First-principles data

Q: What does GGA-PBEsol give for Pb2AlTaO6 (Fm-3m, no. 225)?
A: The electron band mass is 0.26 mₑ.